Calculated properties

With r2SCAN+rVV10, we obtain for a bilayer of GaSe-type Ga2SeTe (Se-Ga-Ga-Te from the bottom) on ZrSe2 in AbC CbbC stacking (sites lettered from the bottom, anions in capitals, strained to a common lattice) (remark: not checked against measurements) an energy relative to AbC AccA stacking of 77.62 meV per unit cell, a vdW gap d_vdW (atomic plane to atomic plane) of 3.815 Å and an electrostatic potential step Δφ across the slab (vacuum above minus below) of 475.8 mV.